Calculated properties

[SevenNet-l3i5 (machine-learned potential)] Rh8Cu [No. 139]: elastic modulus C44 = 141.5 GPa, ν_VRH = 0.326, longitudinal wave speed c_L in a polycrystal = 5.640 km/s, transverse wave speed c_T in a polycrystalline solid = 2.866 km/s, Debye temperature derived from elastic moduli = 396.5 K